First-principles data

ordered Cd0.75Hg0.25Te (space group P3m1); HSE06@PBE; theoretical band gap 0.86 eV [expt.: Cd0.75Hg0.25Te (alloy, F-43m): optical gap 1.03 eV (film, electrodeposited, annealed at 300 C, optical absorption)]
Na2ZnGe (space group Cmcm); DFT (r2SCAN); theoretical band gap 0.00 eV